Simulation summary

With ωB97M-V//r2SCAN+rVV10, we obtain for the reaction O-H* + SiMe3(NMe2) → O-SiMe3* + HNMe2 (first ligand exchange) on α-quartz SiO2(10-10) with 7.6 vicinal silanols per nm² (1.31 nm² cell) (remark: r2SCAN+rVV10 missed its lab check on barriers; a barrierless path may exist; a higher saddle may lie on the way; a lower path may exist; other bonds change too; the saddle covers only a later part of the step) a reverse reaction barrier relative to the adsorbed product state of 1.58 eV and an overall activation energy, largest rise from any state to a later one, with desorption included of 0.89 eV.

Calculations on a Si dangling bond (backed by two O and one Si) near the interface of SiO2 on Si(001) (model 2) (0.9 Å into the amorphous SiO2 from interface 1, total charge 0, reaction: Si• + H2O → Si-OH + H) with r²SCAN (remark: one path at one site in one model; the bonds that change differ from those named; not checked against measurements) yield a reverse activation energy of 0.53 eV.